Calculations on a free-standing 2D crystal of SnBiSbSe₄ with GGA-PBE (remark: doubtful) yield an E_vac − E_VBM of 5.51 eV.
With HSE06 hybrid DFT, we obtain for a sheet of Sc2SSeTe (remark: doubtful) an E_vac − E_VBM of 6.00 eV.